crystal; space group; system; method; remark; WF [eV]
hexagonal Hf4SbAs2P; P-6m2, no. 187; (11-20) face, 5.6 Å film; r2SCAN+rVV10; -; 4.24
La3RuIn; P63/mmc; (10-10) surface, 6.5 Å film; HSE; -; 3.04
hexagonal intermetallic Ru2Co; P-6m2, no. 187; (11-20) face, 6.6 Å film; BLYP; -; 3.87
orthorhombic intermetallic YZr5In6; Immm, no. 71; (001) face, 20.0 Å film; GGA-PBEsol; -; 3.95
tetragonal titanium telluride (Ti3Te2); I4/mmm, no. 139; 2D sheet, 2 layers; vdW-DF-cx; -; 4.24
HfCrP; Pnma; (001) surface, 3.7 Å film; vdW-DF-cx; -; 3.73
monoclinic intermetallic Hf2CoAu; P2_1/m, no. 11; (010) face, 8.3 Å film; HSE; -; 3.96
rhombohedral yttrium zirconium nitride (YZrN2); R-3m, no. 166; (10-10) face, 9.5 Å film; LDA; -; 3.28
TaNb2Ge6; C222; (001) surface, 6.7 Å film; r2SCAN+D3(BJ); -; 4.31
titanium ruthenium silicide (Ti2RuSi2); -; thin (100)-oriented layer, about 9 Å thick (on the ordered crystal's own axes); r²SCAN; -; 4.33
orthorhombic intermetallic La2AgCu; Pmn2_1, no. 31; (100) face, 4.7 Å film; BLYP; -; 1.99
trigonal titanium aluminum oxide (Ti6Al2O); P-3m1, no. 164; (0001) face, 9.3 Å film; HSE; -; 4.53
tetragonal intermetallic Mg3Y2; P4/mmm, no. 123; (110) face, 5.3 Å film; HSE; -; 3.50
hexagonal intermetallic TiAuAl; P6_3/mmc, no. 194; (11-20) face, 8.8 Å film; HSE12s; -; 4.71
hexagonal barium copper phosphide (Ba2Cu6P3); P-62m, no. 189; (10-10) face, 6.7 Å film; GGA-PBEsol; -; 2.58
monoclinic zirconium titanium nitride (ZrTiN); C2/m, no. 12; (010) face, 7.9 Å film; r2SCAN+rVV10; -; 3.21
scandium manganese arsenide (Sc6MnAs2); -; thin (10-10)-oriented layer, about 12 Å thick (on the ordered crystal's own axes); HSE; -; 2.84
monoclinic intermetallic PtNi2Cu3; Cm, no. 8; (010) face, 3.9 Å film; HSE; doubtful; 4.38
hexagonal TiPo; P6_3/mmc, no. 194; (10-10) face, 9.7 Å film; HSE; -; 3.83
AuAg5; P4/mmm; (110) surface, 4.1 Å film; r2SCAN+SOC; doubtful; 4.54
Sc4BBi2; I4/mmm; (001) surface, 7.5 Å film; HISS+SOC; -; 2.68
rhombohedral intermetallic RhPt4; R-3m, no. 166; (10-11) face, 7.1 Å film; HSE; -; 5.58
monoclinic intermetallic Fe2Co3Pt4; C2/m, no. 12; (001) face, 15.0 Å film; EV93; -; 3.87
tetragonal hafnium tantalum nitride (HfTaN); P4/nmm, no. 129; (100) face, 8.2 Å film; TASK; -; 2.82